wurtzite CdSe | DFT (LDA) | lattice constant a: 4.259 Å | lattice constant c: 6.961 Å | density: 5.812 g/cm³ | mean distance to the nearest neighbour: 2.608 Å [observed: a = 6.05 Å, density = 5.74 g/cm³ (300 K)]